Simulation summary

Task: estimate the PBE result for Tm2NiAs2 [P63/mmc] (remark: 4f moments left out).
Answer: magnetic moment 0.00 μB/atom

Q: What does r2SCAN give for ThMn4Al8 intermetallic [I4/mmm]?
A: The magnetic moment is 0.00 μB/atom.

Q: What does r²SCAN+rVV10 give for Y2Te2S [R-3m]?
A: The magnetic moment is 0.00 μB/atom.

Q: What does PBE give for TiNbBO [Cmcm]?
A: The magnetic moment is 0.00 μB/atom.

Q: What does PBE give for tantalum cobalt boride (TaCoB4) [Cmmm]?
A: The magnetic moment is 0.00 μB/atom.

Q: What does r²SCAN+U give for ZrVO3(PO4) [R3]?
A: The magnetic moment is 0.00 μB/atom.

Task: estimate the r2SCAN result for silver copper fluoride (AgCuF5) [P-1].
Answer: magnetic moment 0.00 μB/atom

Task: estimate the r2SCAN result for rubidium gold rhodium chloride (Rb2AuRhCl6) [Fm-3m].
Answer: magnetic moment 0.00 μB/atom

Q: What does PBE give for CsMgBr3 [P63/mmc]?
A: The magnetic moment is 0.00 μB/atom.

Task: estimate the r²SCAN+U result for silver nickel manganese oxide (AgNiMn3O8) [R-3m].
Answer: magnetic moment 0.77 μB/atom

Task: estimate the r2SCAN result for Ba5Al5Pb [P-6m2].
Answer: magnetic moment 0.00 μB/atom

Q: What does r²SCAN+rVV10 give for Rb2MgTe4 [I-42d]?
A: The magnetic moment is 0.00 μB/atom.

Q: What does r²SCAN+rVV10 give for (C2H8N)2(Br2)Br2 [C2/m]?
A: The magnetic moment is 0.00 μB/atom.

Q: What does PBE give for Fe2WO6 [I41/amd]?
A: The magnetic moment is 0.00 μB/atom.

Task: estimate the PBE result for silver gold fluoride (AgAuF8) [C2/c].
Answer: magnetic moment 0.00 μB/atom

Q: What does r2SCAN give for Fr4TlIBr4 [R3m]?
A: The magnetic moment is 0.00 μB/atom.

Task: estimate the r²SCAN+rVV10 result for TlF [R-3].
Answer: magnetic moment 0.00 μB/atom

Task: estimate the PBE result for magnesium boride (MgB4) [Pnma].
Answer: magnetic moment 0.00 μB/atom

Q: What does r²SCAN+U give for lead manganese oxide (PbMn4O5) [R-3m]?
A: The magnetic moment is 0.00 μB/atom.

Q: What does r²SCAN+rVV10 give for Rb2RaSiS4 [I-42m]?
A: The magnetic moment is 0.00 μB/atom.

Task: estimate the r²SCAN+U result for nickel rhenium oxide (NiReO4) [Cmmm].
Answer: magnetic moment 0.00 μB/atom

Task: estimate the PBE result for PuPtAu intermetallic [Imma].
Answer: magnetic moment 1.94 μB/atom

Task: estimate the r²SCAN+rVV10 result for Mn2PN3 [P1].
Answer: magnetic moment 1.67 μB/atom

Task: estimate the r2SCAN result for scandium titanium silicide (ScTiSi2) [P21/m].
Answer: magnetic moment 0.00 μB/atom

Task: estimate the r²SCAN+rVV10 result for NiTeSe [P3m1].
Answer: magnetic moment 0.00 μB/atom

Q: What does r2SCAN give for BaSiN2 [Cmce]?
A: The magnetic moment is 0.00 μB/atom.

Task: estimate the r2SCAN result for Pt2CuAl intermetallic [I4/mmm].
Answer: magnetic moment 0.00 μB/atom

Q: What does r2SCAN give for rhenium osmium boride (ReOs3B2) [P3m1]?
A: The magnetic moment is 0.00 μB/atom.

When NiPt (disordered, Fm-3m) is measured, the saturation moment per atom is 0.25 μB (disordered, vibrating sample magnetometer).
Task: estimate the r2SCAN result for L10 NiPt.
Answer: magnetic moment 0.64 μB/atom

Task: estimate the PBE result for NbNiAs2 [Pnma].
Answer: magnetic moment 0.00 μB/atom

Q: What does r2SCAN give for radium lanthanum uranium oxide (RaLa2U2O10) [R-3m]?
A: The magnetic moment is 0.00 μB/atom.

Q: What does r²SCAN+U give for CoFe3Al2O8 [P2221]?
A: The magnetic moment is 0.21 μB/atom.